Calculated properties

[hybrid DFT (HSE06)] HfRhAl (Pnma), In(Al), 1 of 8 replaced: energy of substitution = 1.0 eV
[hybrid DFT (HSE06)] CrB-type MnB, (100) surface, film thickness 7.3 Å (remark: doubtful: it includes the strain energy of another functional's geometry): surface formation energy = 2.6 J/m²
[DFT (r2SCAN)] Th2S2SeH2, Te substituting for Se in a sheet, 1 in 4: ionization energy = 7.4 eV
[DFT (PBEsol)] IrNi5 (Amm2), neutral Ir vacancy, 36-atom cell, Ni-rich: ΔEf = 1.7 eV
[DFT (r2SCAN)] Ta₆W₅Ru (Immm), (001) surface, film thickness 20.3 Å: nearest-neighbor distance averaged over all atoms = 2.754 angstrom, distance between the top and bottom atomic planes of the slab = 18.08 angstrom, minimum distance between any two atoms = 2.705 angstrom
[DFT (r2SCAN)] TaRh (P4/mmm): a = 2.854 angstrom, lattice constant c = 3.832 angstrom, mass density = 15.10 g/cc, nearest-neighbor distance averaged over all atoms = 2.783 angstrom, minimum distance between any two atoms = 2.783 angstrom
[HSEsol] La₅YC₃Se₃ (Cm) (remark: doubtful): directionally averaged hole effective mass (harmonic mean) = 0.744 m0
[DFT (PBEsol)] AgMnBr₃ (C2/m): conduction-band effective mass = 1.37 m0
[hybrid DFT (HSE06)] ordered Cd₀.₈Zn₀.₂Se (R3m): calculated band-gap energy = 1.5 eV
[PET-OMAD-S+D3(BJ) (machine-learned potential)] In₅NP₃As (Cm) (remark: without LO-TO splitting): ω_max(Γ) = 500 1/cm
[DFT (PBEsol)] Ca2AgZn3Sn4 (C222), Pb substituting for Sn (site 2 of 3), 1 in 12: energy of substitution = 0.3 eV
[hybrid DFT (HSE06)] ScSbO₄ (I4₁md), V(Sb)×, 24-site supercell, all Δμ = 0 relative to the elemental phases (remark: doubtful: it includes the strain energy of another functional's geometry): ΔEf = 13.3 eV
[DFT (PBEsol)] ordered GaAs₀.₃₇₅Sb₀.₆₂₅ (P1), V(Ga)× (site 6 of 8), 32-site supercell, all Δμ = 0 relative to the elemental phases: ΔEf = 2.2 eV
[HSE03] KAuCl₄ (P2₁/c), (001) surface, film thickness 18.1 Å (remark: doubtful: it includes the strain energy of another functional's geometry): surface formation energy = 0.1 J/m²
[HISS] ordered Sn₀.₁₂₅Ge₀.₈₇₅ (Imm2), V(Sn)×, simulation box of 32 atoms: near-Fermi-level density of states (DOS, window half-width ≈ 0.4 eV) = 0.112 states/eV per atom
[DFT (r2SCAN)] Ti₃TaC (C2/m), V(C)×, simulation box of 30 atoms: near-Fermi-level density of states (DOS, window half-width ≈ 0.4 eV) = 0.955 states/eV per atom